Calculated properties

| compound | symmetry | case | method | substitution energy [eV] |
|---|---|---|---|---|
| orthorhombic Pt₈In₂P | Cmmm | In-site Cd (CdIn), 1 in 6 | DFT-PBEsol | 0.76 |